Q: What does CHGNet 0.3.0 (machine-learned potential) give for a (1 1 1) slab of indium metal (space group Im-3m) (4.3 Å film) (remark: doubtful)?
A: The surface formation energy is 0.19 J/m2.
Measurements on In (I4/mmm) find a mean surface energy of 0.63 J/m² (generally measured just below the melting point).

Q: What does DFT-PBE give for the (10-10) surface of Mn2NiO3 (space group P-3m1) (8.0 Å film) (remark: doubtful: it includes the strain energy of another functional's geometry)?
A: The surface formation energy is 0.52 J/m2.

Q: What does PET-OMat-S (machine-learned potential) give for a (1 1 0) slab of FeMnNiPd (space group Pmm2) (8.5 Å film)?
A: The surface formation energy is 1.60 J/m2.

Task: estimate the DFT-PBEsol result for a (11-20) slab of CdPbSc$_4$ (space group P-6m2) (5.0 Å film).
Answer: surface formation energy 1.14 J/m2

Q: What does PET-MAD-S 1.6+D3(BJ) (machine-learned potential) give for a (1 1 0) slab of CaISbSr (space group P4/mmm) (13.2 Å film)?
A: The surface formation energy is 0.38 J/m2.

Task: estimate the MACE-MPA-0 (machine-learned potential) result for a (1 0 0) slab of Ge$_2$Ni$_2$Y (space group I4/mmm) (8.1 Å film).
Answer: surface formation energy 1.36 J/m2

Task: estimate the vdW-DF-C09 result for a (0 0 1) slab of MnP-type nickel monosilicide (space group Pnma) (13.7 Å film) (remark: doubtful: it includes the strain energy of another functional's geometry).
Answer: surface formation energy 2.51 J/m2

Task: estimate the DFT (LDA) result for a (11-20) slab of PbSSeSn (space group R3m) (6.3 Å film) (remark: doubtful: it includes the strain energy of another functional's geometry).
Answer: surface formation energy 0.53 J/m2

Q: What does PET-OMAD-S (machine-learned potential) give for a (0 0 1) slab of CsGaS$_2$-mC16 (11.0 Å film)?
A: The surface formation energy is 0.41 J/m2.

Q: What does DFT-PBEsol give for a (11-20) slab of CGeSiSn (space group P3m1) (5.6 Å film)?
A: The surface formation energy is 1.08 J/m2.

Q: What does LAK give for a (1 0 1) slab of thallium gallium ditelluride (space group I4/mcm) (10.5 Å film) (remark: doubtful: it includes the strain energy of another functional's geometry)?
A: The surface formation energy is 0.28 J/m2.

Task: estimate the PET-OMat-S (machine-learned potential) result for a (0 0 1) slab of N$_3$NbTi$_2$ (space group I4/mmm) (19.2 Å film).
Answer: surface formation energy 1.17 J/m2

Task: estimate the DFT-r2SCAN result for a (11-20) slab of C$_2$MoSi (space group P3m1) (4.7 Å film).
Answer: surface formation energy 2.02 J/m2

Q: What does revPBE+D3(BJ) give for a (1 0 0) slab of ordered LaGa$_{0.5}$Al$_{0.5}$O$_3$ (space group I4/m) (8.1 Å film) (remark: doubtful: it includes the strain energy of another functional's geometry)?
A: The surface formation energy is 1.65 J/m2.

Task: estimate the DFT-PBEsol result for the (110) surface of WMo (space group Cmme) (6.4 Å film).
Answer: surface formation energy 3.67 J/m2

Q: What does MACE-MPA-0 (machine-learned potential) give for a (11-20) slab of CGeSi$_2$ (space group P3m1) (5.1 Å film)?
A: The surface formation energy is 0.83 J/m2.

Q: What does DFT-PBEsol give for a (1 1 0) slab of 3C-aluminium nitride (15.5 Å film)?
A: The surface formation energy is 2.44 J/m2.

Q: What does PET-OMat-S (machine-learned potential) give for a (0 1 0) slab of AuCuIn$_8$ (space group C222) (6.0 Å film)?
A: The surface formation energy is 0.34 J/m2.

Task: estimate the SevenNet-l3i5 (machine-learned potential) result for a (1 0 0) slab of TiW (space group Cmmm) (7.9 Å film).
Answer: surface formation energy 2.82 J/m2

Q: What does MACE-MPA-0 (machine-learned potential) give for a (0 0 1) slab of rock-salt titanium monocarbide (10.8 Å film)?
A: The surface formation energy is 2.15 J/m2.
Experimentally, TiC (Fm-3m) has a mean surface energy of 1.19 J/m² (face).

Task: estimate the r2SCAN+rVV10 result for a (0 0 1) slab of γ-CuTi-type AgZr (13.1 Å film).
Answer: surface formation energy 2.68 J/m2

Task: estimate the DFT-PBE result for the (11-20) surface of AuCrS2 (space group R-3m) (5.3 Å film).
Answer: surface formation energy 0.68 J/m2

Q: What does PET-OMAD-S (machine-learned potential) give for a (11-20) slab of titanium monoaluminide (space group P-6m2) (4.3 Å film)?
A: The surface formation energy is 1.67 J/m2.

Task: estimate the DFT-PBEsol result for a (0 1 0) slab of PdPtSi$_2$ (space group Pmc2$_1$) (6.1 Å film) (remark: doubtful: it includes the strain energy of another functional's geometry).
Answer: surface formation energy 2.18 J/m2

Q: What does PET-OMat-S (machine-learned potential) give for a (11-20) slab of rhombohedral germanium monotelluride (12.7 Å film)?
A: The surface formation energy is 0.25 J/m2.

Q: What does DFT-PBE give for the (10-11) surface of alpha-Zr (space group P63/mmc) (14.8 Å film)?
A: The surface formation energy is 1.57 J/m2.
In the lab, Zr (α (hcp), P63/mmc) shows a mean surface energy of 1.9 J/m².

Task: estimate the DFT-PBEsol result for a (0 1 0) slab of GeNiPtSi (space group Pmc2$_1$) (17.7 Å film).
Answer: surface formation energy 1.97 J/m2

Task: estimate the MACE-MPA-0 (machine-learned potential) result for a (1 0 1) slab of body-centered tetragonal elemental tin (space group I4/mmm) (11.0 Å film) (remark: doubtful).
Answer: surface formation energy 0.30 J/m2
Measurements on Sn (I41/amd) find a mean surface energy of 0.68 J/m² (solid at melting point).

Task: estimate the SevenNet-0 (machine-learned potential) result for a (1 0 0) slab of Fe$_3$Ni$_2$Pt (space group Cmmm) (3.7 Å film).
Answer: surface formation energy 1.79 J/m2

Task: estimate the DFT-r2SCAN result for a (0 1 0) slab of ordered Ge$_{0.5}$SiSn$_{0.5}$C (space group Cm) (6.9 Å film) (remark: doubtful: it includes the strain energy of another functional's geometry).
Answer: surface formation energy 1.32 J/m2

Q: What does EAM (force field) give for a (1 1 0) slab of ruthenium metal (space group Fm-3m) (9.3 Å film)?
A: The surface formation energy is 2.90 J/m2.

Q: What does PBE+D2 give for a (0 1 0) slab of cadmium metavanadate (space group C2/m) (7.2 Å film) (remark: doubtful: it includes the strain energy of another functional's geometry)?
A: The surface formation energy is 0.61 J/m2.